Q: What does r²SCAN+rVV10 give for Al/Ce co-doped o-HfO2 (nonpolar Pbcn, 12.5 cation% Al, 6.25 cation% Ce, 3.12% of O sites vacant for charge compensation) (fully relaxed Hf26Al4Ce2O62 supercell, one special quasi-random structure) (remark: not checked against measurements)?
A: The E − E_Pca2_1 is 47.5 meV per formula unit.

Task: estimate the r²SCAN result for polar orthorhombic (Pca21) ZrO2 with Ca on 3.12% of the cation sites and Ta on 6.25% of the cation sites (stress-free, one quasi-random Zr29Ta2CaO64 cell) (remark: not checked against measurements).
Answer: isotropic aggregate bulk modulus, (KV + KR)/2 198 GPa and arithmetic mean of the Voigt and Reuss shear moduli 104 GPa

Q: What does r²SCAN give for a C dopant on an O site (C_O) in beta-gallia (on O bonded to 3 Ga at 1.87 Å on average, magnetization 1 μB per cell at charge +1 and 0 μB per cell at charge 0) (remark: one charge is never the lowest (negative U); such energies were too low in their lab check)?
A: The vertical PL energy, conduction band electron captured by the defect at q = +1 is 0.55 eV and the vertical absorption energy for exciting an electron from the defect at charge 0 to the conduction band is 2.99 eV.

Task: estimate the r²SCAN result for a Zn atom (bonded to 4 O at 1.98 to 2.16 Å) in amorphous In-Zn oxide (In:Zn = 1:1) (defect-free, quenched sample 3) (remark: such values missed their lab check; a learned potential made the glass).
Answer: ⁶⁷Zn C_Q 13.3 MHz and η (EFG) 0.36

Q: What does HSE06 + Boltzmann transport with a constant mean free path give for TiP-type hafnium monophosphide (relaxed using the r2SCAN functional) (remark: the same calculation in r2SCAN missed its lab check)?
A: The single-band carrier concentration at 295 K from the absolute value of the mean RH is 0.511 ×10²² cm⁻³ and the 295 K Hall mobility per nm of MFP is 4.63 cm²/Vs.

Task: estimate the PBEsol+SOC + Landauer transport result for the bcc-W(110)/Cl/fcc-Cu(111) heterostructure with chlorine at an areal density of 7 atoms/nm² (sequence from the lowest layer up, 14:18 near-coincidence of surface cells, strains within 1.3%, 6° rotation between one crystal's close-packed rows and the next's) (remark: the same calculation in r2SCAN missed its lab check on sharp joins of pure metals; an idealized interface).
Answer: AR 2.97 fΩ m², average probability that an electron coming from the lower W is reflected 67.3 %, mean electron reflection probability for incidence from the upper Cu 78.0 % and Landauer G/A 0.2449 ×10¹⁵ S/m²

Q: What does HSE06-D3(BJ)//r²SCAN+rVV10 give for the reaction Si3H8(g) + H* → SiH3* + Si2H6(g) (exchange with a surface group; the two bonds swap partners) at a surface Ge atom on Ge(111):H (surface supercell of 1.25 nm²) (remark: not checked against measurements)?
A: The adsorption energy prior to reaction, negative for binding is -0.50 eV, the reaction energy from separated reactants to separated products is -0.43 eV, the reaction energy excluding product desorption (separated reactants to adsorbed products) is -0.80 eV and the energy cost of desorbing the gaseous product from the surface is 0.37 eV.

Task: estimate the LAK on r²SCAN geometries result for a Ga atom (bonded to 5 O at 1.87 to 2.09 Å) in amorphous In-Ga-Zn-O (In:Ga:Zn = 1:1:4) (no defects, quench #1) (remark: such values missed their lab check; a learned potential made the glass).
Answer: ⁷¹Ga QCC (C_Q) 21.7 MHz

Q: What does r²SCAN give for a Zn atom (bonded to 4 O; 3.40 Å from the defect) at an O vacancy holding one H (charge +1; as H on metal; the missing O was bonded to 2 In and 1 Ga; nearest metals Ga at 1.8 Å, In at 2.3 Å, In at 2.4 Å, Ga at 3.3 Å and Zn at 3.4 Å) in amorphous InGaZnO4 of low density (4.75 g/cm³) (remark: not checked against measurements; a learned potential made the glass; without the cell's charged background, about 0.2 eV higher per unit of positive charge; with the core hole its sign may differ)?
A: The ΔEB(Zn 1s, initial state) with respect to the pristine-film Zn average is 0.42 eV and the change in the atom's initial-state Zn 1s binding energy on introducing the defect is 0.21 eV.

Task: estimate the ωB97M-V/SMD//B3LYP-D4 result for the second transition state in the aqueous oxidation of the Si-Si bond of SiH2(OH)-SiH2F (a cluster model of silicon) by peracetic acid (3 further explicit waters, etchant at 1 mol/L, multistep oxidation; at this point: Si-O forms, Si-Si breaks and O-O breaks).
Answer: Wiberg index of the scissile Si–Si bond to the leaving group 0.72, IAO partial charge of the central Si 0.81 e, leaving-silicon IAO charge 0.99 e and Si-O WBO (bond being formed) 0.18

Task: estimate the r²SCAN+rVV10 result for the ligand transfer O* + NbF5 → O-NbF4* + F*, which hands F to a top Al atom (originally bonded to 3 O) on bare amorphous Al2O3 (1.11 nm² cell) (remark: one patch of a glass that a learned potential made).
Answer: Bader charge on the reacting O atom in the transition state -1.39 e, Bader charge on the reacting Al atom in the transition state 2.59 e, Bader charge on the reacting Nb atom in the transition state 3.03 e and Bader charge on the reacting F atom in the transition state -0.89 e

Q: What does r²SCAN on r²SCAN+rVV10 geometries give for a free-standing cubic (P-43m) HfO2(111) slab with 2 cation layers (clean surface) (remark: not checked against measurements)?
A: The E_rel of the parent crystal (reference: bulk monoclinic P21/c) is 176.4 meV per cation.

Q: What does RPBE + defect scattering theory give for a Ge dopant on a Ru site (Ge_Ru) in cubic ruthenium monosilicide (RuSi) (space group Pm-3m, No. 221) (remark: not checked against measurements)?
A: The residual resistivity increase per at.% of defects, dilute limit is 4.89 μΩ cm per at.%.

Q: What does r²SCAN + T-matrix and Boltzmann transport give for an As dopant on a P site (As_P) in cubic aluminum monophosphide (neutral defects at 1e20 cm⁻³) (remark: this method missed its lab check)?
A: The κph at 300 K for a 20 nm phonon-boundary scattering length is 12.0 W/(m K), the κph at 300 K for a 100 nm phonon-boundary scattering length is 25.4 W/(m K) and the κph at 300 K for a 1000 nm phonon-boundary scattering length is 43.9 W/(m K).

Q: What does DD-PBE0 on HSE06 geometries give for a Ni interstitial next to a substitutional Al dopant (Ni_i–Al_Si) in elemental silicon (Si) (charge 0, spin 1/2, about Cs symmetry, nucleus: Si with 4 Si at 2.34 to 2.36 Å, 4.48 Å from the atom with the most spin, mean of 2 alike)?
A: The Voronoi atomic spin population ρ is 0.021 electrons.

Task: estimate the PBE0-D3(BJ) result for the gas-phase reaction ZrCp2Me2 + H2O → ZrCp2Me(OH) + CH4 (remark: not checked against measurements).
Answer: ΔH(298 K) of reaction -150.6 kJ mol⁻¹ and reaction entropy change at 298 K, 1 bar -8 J/(mol K)

Task: estimate the transition-state theory on HSE06-D3(BJ)//r²SCAN+rVV10 result for tetrakis(dimethylamido)hafnium adsorbed on a full inhibitor layer of butanethiol (bound by BuSH + OH* → C4H9S* + H2O; 3.0 per nm²) on hydroxylated m-ZrO2(-111) slab carrying 4.5 bridging OH per nm² (in-plane cell area 1.33 nm², pressure of the gas 10 Pa) (remark: not checked against measurements; with estimated vibrations).
Answer: log₁₀ of the equilibrium fractional surface coverage of the undissociated molecule at 250 °C, reactions excluded -5.4

Q: What does B2GP-PLYP-D3(BJ)//ωB97X-D3(BJ) give for the gas-phase dissociation Ni(CO)2(thf) → Ni(CO)2 + THF (thf: tetrahydrofuran) (remark: not checked against measurements)?
A: The bond strength (BDE, 0 K) is 1.13 eV.

Task: estimate the PBE0-D3(BJ)//ωB97X-D3(BJ) result for an intermediate complex in the gas-phase conversion of IrCl3 and SiH4 into Ir(SiH3)Cl2 and HCl (triplet, whose only reacting bonds are the old Ir-Cl and the new Ir-Si) (remark: not checked against measurements; strong spin-orbit coupling is left out).
Answer: H − H(separated reactants) at 298 K -106.8 kJ mol⁻¹

Task: estimate the RPBE ΔSCF on r²SCAN+rVV10 geometries result for a surface Mo atom (bonded to O and 10 Mo, and to Cl of the adsorbate; 1.1 Å below the adsorbate-free surface's top heavy atom) beside intact adsorbed AlMe2Cl on Mo(110) surface with a 1/2 ML (2×1) oxygen overlayer in threefold sites (adsorbed at a surface density of 0.89 × 10¹⁴ per cm²) (remark: its lab check passed, but had no case like this; at best metastable, as a reacted form is lower).
Answer: BE(Mo 3d5/2) relative to the Fermi edge with single-line experimental calibration 228.14 eV and molybdenum 3d5/2 core-electron binding energy shift (ΔCEBE) from the same level in the substrate 0.24 eV

Task: estimate the ωB97M-V/SMD//B3LYP-D4 result for the wet-chemical oxidation of the In-As bond in InAs (In(OH)2(H2O)-AsH2 cluster) by aqueous H2O2 containing H3O⁺ (3 extra explicit H2O, preassociated etchant at 1 mol/L, multistep oxidation) (remark: this method missed its lab check; includes the metal's uptake of water; the metal may hold too few waters).
Answer: ΔE_elec of the product complex vs. separated reactants -410.8 kJ mol⁻¹

Q: What does r²SCAN+SOC + Boltzmann transport with a constant mean free path give for β-tantalum hemihydride (relaxed using the r2SCAN functional, a the shortest axis and c the longest) (remark: the same calculation in r2SCAN missed its lab check)?
A: The single-band carrier concentration at 295 K from the absolute value of the mean RH is 3.40 ×10²² cm⁻³ and the 295 K Hall mobility per nm of MFP is 1.99 cm²/Vs.

Q: What does HSE06 (relaxed in HSE06) give for interstitial O in amorphous In-Ga-Zn oxide (In:Ga:Zn = 4:1:1) (at a site where it rests at charge 0 as a peroxide ion, with O bonded to In at 2.21 Å, In at 2.24 Å, and O bonded to In at 2.16 Å, In at 2.19 Å, In at 2.36 Å, Fermi level at the conduction band minimum, against ½O2) (remark: a learned potential made the glass; not checked against measurements, and a related check on crystals missed; one site in one model)?
A: The defect formation energy E^f[X^q] for q = 0 is 0.81 eV and the defect formation energy E^f[X^q] for q = -2 is -0.55 eV.

Q: What does r²SCAN-D4//PBE0-D3(BJ) give for the gas-phase reaction ZrCl3(NHtBu) → ZrCl3 + NHtBu (remark: not checked against measurements)?
A: The bond dissociation enthalpy at 298 K is 388.6 kJ mol⁻¹.

Task: estimate the a collision-limit estimate on ωB97M(2)//PBE0-D3(BJ) result for the gas-phase reaction Fe(guan)3 → Fe(guan)2 + guan (guan: N,N'-diisopropyl-2-dimethylamidoguanidinato) (remark: not checked against measurements; a ground state's spin is unsure).
Answer: log₁₀ of the upper-bound high-pressure-limit rate coefficient in s⁻¹ at 200 °C 4.7, log₁₀ of the upper-bound high-pressure-limit rate coefficient in s⁻¹ at 300 °C 7.8 and log₁₀ of the upper-bound high-pressure-limit rate coefficient in s⁻¹ at 400 °C 10.0

Task: estimate the transition-state theory on r²SCAN+rVV10 result for the reaction Hf(NEtMe)4 → Hf(NEtMe)3* + NEtMe* (Hf(NEtMe)4 = tetrakis(ethylmethylamido)hafnium) at a full inhibitor layer of butylphosphonic acid (bound by BuPO3H2 → PC4H10O3* + ½ H2; 5.4 per nm²) on clean W(110) (in-plane cell area 1.48 nm², pressure of the gas 10 Pa) (remark: not checked against measurements; a surface atom is drawn up, over an unknown barrier; from a constrained structure, not a true saddle; its electronic state is in doubt; the inhibitors move aside, over an unknown barrier; the top may be a constrained point on the way into the layer; with estimated vibrations).
Answer: log10 of the attempt frequency for reaction from the adsorbed state in s⁻¹ at 250 °C 9.4 and log10 of the rate constant from the adsorbed state in s⁻¹ at 250 °C -84.2

Q: What does HSE06 + transition-state theory with a kT/h prefactor give for a dangling orbital on arsenic back-bonded to two Ga atoms close to where Al2O3 meets the As-terminated (001) face of GaAs (0.7 Å into the GaAs from interface 1, the upper As-terminated (001) face of GaAs against Al2O3, total charge 0, reaction: among the atoms of As• + H2O, a step that breaks O-H and forms As-H and Al-O) (remark: one path at one site in one model; a more direct path may be much lower; the reactants have a lower arrangement; not checked against measurements)?
A: The log₁₀ of the forward reaction rate (s⁻¹) including zero-point energy at 125 °C is 9.2 and the log₁₀ of the forward reaction rate (s⁻¹) including zero-point energy at 400 °C is 11.0.

Q: What does r²SCAN+rVV10 give for tBuNH2 adsorbed on bare Rh(111) (not dissociated, surface concentration 1.01E14 cm-2)?
A: The minimum N-Rh distance between adsorbate N and surface Rh is 2.14 Å, the largest change in C-N bond length on adsorption is 0.028 Å and the largest change in C-H bond length on adsorption is 0.012 Å.

Q: What does RPBE//rev-vdW-DF2 give for Al3Ta(110)-Al surface carrying an atomic F adlayer (A = 1.4 nm²) (remark: not checked against measurements; the surface itself rearranges; may be far too high, as forms that rebuild the surface were set aside)?
A: The ΔEf per adsorbate at 15.1 nm^-2 vs. F2(g), mean is -3.98 eV, the ΔEf per adsorbate at 18.6 nm^-2 vs. F2(g), mean is -3.85 eV and the ΔEf per adsorbate at 20.1 nm^-2 vs. F2(g), mean is -3.81 eV.

Q: What does r²SCAN give for Sc-substituted wurtzite GaN (8.33% cation-site substitution) ((0001) thin film under -2% biaxial strain, one quasirandom Ga44Sc4N48 supercell, monodomain state) (remark: the same calculation in r2SCAN+rVV10 missed its lab check)?
A: The d33,f (clamped film, out-of-plane) is 1.52 pm/V.

Q: What does ωB97M-V//ωB97X-D3(BJ) give for gaseous MoCl4(NCMe)2 (name: bis(acetonitrile)tetrachloromolybdenum)?
A: The lowest-energy spin multiplicity is 3.

Task: estimate the GGA-PBEsol result for a periodically ordered alloy containing 1 Cd_Al per 8 Al lattice sites in aluminium nitride (AlN) (space group P63mc, No. 186) (B4 parent lattice, cell formula Al7CdN8, cell symmetry P3m1, total charge 0, tensile axis [0001], uniaxial stress conditions).
Answer: true stress in tension at 13.8% strain 33.4 GPa and true stress in tension at 14.4% strain 33.5 GPa